Simulation summary

formula	case	theory	Mo-O distance at the transition state (a bond that the reaction forms) [Å]	H-O distance at the transition state (a bond that the reaction forms) [Å]	H-Cl distance at the transition state (a bond that the reaction forms) [Å]	O-H distance at the transition state (a bond that the reaction breaks, shorter of two) [Å]	O-H distance at the transition state (a bond that the reaction breaks, longer of two) [Å]	Mo-Cl distance at the transition state (a bond that the reaction breaks) [Å]
α-cristobalite SiO2(101) with 4.9 single silanols per nm²	reaction O-MoOCl3* + H2O → O-MoOCl2(OH)* + HCl (co-reactant's ligand exchange; following O-H* + MoOCl4 → O-MoOCl3* + HCl; the grafted Mo is bonded to one O of the surface), 1.63 nm² cell	r2SCAN+rVV10	1.95	1.03	1.49	1.28	1.47	3.01